First-principles data

NaMnAs2O7 (space group C2, no. 5) was studied in r2SCAN+U, where its density ρ equals 4.21 g cm⁻³.
Sn3AsS2 (space group I4/mmm, no. 139) was studied in r²SCAN, where its density ρ equals 5.62 g cm⁻³.
Within r²SCAN, Sc3Mg2Pd (space group Cmmm) is found to have a density ρ of 3.75 g cm⁻³.
Within r²SCAN, Pu (space group P6_3/mmc, no. 194) is found to have a density ρ of 16 g cm⁻³. Experiment gives Pu (P21/m) a density of 19.8 g/cm³ (293 K).
Au3Zn2Al (space group Cmmm, no. 65) was studied in r²SCAN, where its density ρ equals 13.2 g cm⁻³.
Sn(SO3)2 (space group P2_1/c, no. 14) was studied in r²SCAN, where its density ρ equals 3.59 g cm⁻³.
Within r2SCAN+rVV10, Ba2Ni2Ir (space group R-3m, no. 166) is found to have a density ρ of 6.73 g cm⁻³.
Within r²SCAN, LaAg4Sn2 (space group P42/mnm) (remark: elastically unstable) is found to have a density ρ of 8.56 g cm⁻³.
Within r²SCAN, Ta3IrN (space group Cmcm, no. 63) is found to have a density ρ of 17.1 g cm⁻³.
FeHfF6 (space group Immm, no. 71) was studied in r2SCAN+U, where its density ρ equals 4.30 g cm⁻³.
Ca4NiCu (space group C2/c, no. 15) was studied in r²SCAN, where its density ρ equals 2.77 g cm⁻³.
Within r2SCAN+U, Ca2LaMn2O7 (space group Cmcm, no. 63) is found to have a density ρ of 5.14 g cm⁻³.